Compound  Space group  System  Method  Remark  Result
Na2YScSe4  P2/m, No. 10  neutral Va(Sc) defect, 32 atoms per supercell  r2SCAN  -  mean outward shift of the defect site's first shell of neighbours 0.125 Å; largest shift of a host atom 0.145 Å
Pt2Se3Te  P3m1  neutral Pt-on-Te antisite (site 2 of 2), 36-atom cell, from the pure elements  PET-OMAD-S (machine-learned potential)  doubtful: it includes the strain energy of another functional's geometry  defect formation energy 1.66 eV
AlB2  P6/mmm  Zn substituting for Al, 1 in 8  HSE06  doubtful: it includes the strain energy of another functional's geometry  substitution energy 0.65 eV
La3PdCu3  Imm2, No. 44  -  HSE06  -  density of states within about 0.4 eV of the Fermi level 0.666 states/eV per atom
Ir3Ni3GeSi5  Pmm2, No. 25  -  MACE-MPA-0 (machine-learned potential)  -  energy of formation -0.40 eV per atom
LaAgOSe(100) surface  P4/nmm, No. 129  10.2 Å thin film  HISS+SOC  doubtful: it includes the strain energy of another functional's geometry  surface energy 0.89 J/m²
Ba4SrTa4O15  P-3m1, No. 164  -  r2SCAN  -  theoretical band gap 3.53 eV
Ca2GaBi4  I4/mmm  neutral Bi-on-Ca antisite, 28-atom cell  r2SCAN+SOC  -  density of states within about 0.4 eV of the Fermi level 0.424 states/eV per atom
Pd2P  Cmc21, No. 36  -  PBEsol  -  volume 14.2 Å³ per atom
AgGa2Se4  P-42m, No. 111  -  HSE06  -  density of states within about 0.4 eV of the Fermi level 0.378 states/eV per atom
Si3Ge2C  Cmc21, No. 36  -  PBEsol  -  volume 16.8 Å³ per atom
NbIr  P21/m  (001) surface, 14.6 Å film  HSE06  -  work function 4.05 eV
CoPt2(100) surface  I4/mmm, No. 139  4.0 Å thin film  HISS  -  density of states within about 0.2 eV of the Fermi level 0.229 states/eV per atom; spin polarisation near the Fermi level -2.40 %; largest spin moment on one atom 2.505 μB
Mg2ZnSi  -  (010) thin film, thickness: approx. 8 Å, indexing: ordered cell  PBEsol  -  lattice constant a 3.986 Å; lattice constant b 9.538 Å; mean distance to the nearest neighbour 2.549 Å; height between the outermost atoms 6.066 Å
VMnCoPt  P-1, No. 2  -  r2SCAN  doubtful  density of states within about 0.4 eV of the Fermi level 0.611 states/eV per atom; spin polarisation near the Fermi level -75.72 %; shear modulus (Hill average) 94.01 GPa; Young's modulus (Hill average) 236.4 GPa; largest spin moment on one atom 3.516 μB; Poisson's ratio (Hill average) 0.257
Mg3Y3PdCuAl  P3  neutral Al-on-Mg antisite, 27-atom cell  PBEsol  -  density of states within about 0.4 eV of the Fermi level 0.702 states/eV per atom
SrAl2Te4  -  (100) thin film, thickness: approx. 12 Å, indexing: ordered cell  PBEsol  -  lattice constant a 6.637 Å; lattice constant b 8.200 Å; mean distance to the nearest neighbour 2.740 Å; height between the outermost atoms 11.24 Å
VPt4(100) surface  I4/m, No. 87  9.2 Å thin film  r2SCAN+SOC  -  work function 5.15 eV
Al2BAs3(100) surface  I-4m2, No. 119  5.6 Å thin film  PBEsol  -  surface energy 0.86 J/m²
Y3IrAl3SnGe  P3, No. 143  neutral Ir(Al) defect, 27 atoms per supercell  BEEF-vdW  -  density of states within about 0.4 eV of the Fermi level 0.366 states/eV per atom
Hf2CrB6  P6/mmm  -  PBEsol  -  density of states within about 0.2 eV of the Fermi level 0.258 states/eV per atom; spin polarisation near the Fermi level 42.87 %; shear modulus (Hill average) 227.3 GPa; Young's modulus (Hill average) 525.1 GPa; elastic constant C11 608.1 GPa; elastic constant C12 83.97 GPa
CaNbIr2Al(100) surface  I-4m2, No. 119  4.1 Å thin film  PBEsol  -  density of states within about 0.2 eV of the Fermi level 0.830 states/eV per atom
Tb2Co2Al  Immm, No. 71  -  PBEsol  -  lattice constant a 4.032 Å; lattice constant b 5.353 Å; lattice constant c 7.997 Å; density 8.904 g/cm³; mean distance to the nearest neighbour 2.591 Å; shortest distance between two atoms 2.460 Å
Zn2GeSiAs4  I-4  -  PBEsol+D3(BJ)  -  volume 21.3 Å³ per atom
ZrGe  Cmcm  (010) surface, 20.1 Å film  r2SCAN  -  surface energy 1.48 J/m²
EuGa2Al2(100) surface  I4/mmm, No. 139  4.2 Å thin film  PBEsol+SOC  -  net moment 1.45 μB per atom
TiAgCu4  F-43m, No. 216  -  PBEsol  -  density of states within about 0.4 eV of the Fermi level 0.601 states/eV per atom
CaPd3Bi  Imma, No. 74  neutral Bi(Ca) defect, vs. pure elements, 30 atoms/cell  r2SCAN+SOC  -  defect formation energy 1.79 eV
Mg4Rh2PtAu  R-3m  (10-10) surface, 5.1 Å film  PBEsol  -  surface energy 1.75 J/m²
ScAu2Zn2Ga  P-3m1  (11-20) surface, 6.7 Å film  r2SCAN  -  work function 4.36 eV
Ag7Al  P4/mmm, No. 123  Ge(Al) defect, 1/4 substitution  r2SCAN  doubtful  substitution energy 0.70 eV
Lu2O2S (lutetium oxysulfide)  P-3m1, No. 164  Cl(O) defect, 1/12 substitution  r2SCAN  -  lattice constant a 3.757 Å; lattice constant c 6.502 Å; mean distance from the doped site to its 4 nearest neighbours 2.527 Å; change in volume per atom 3.489 %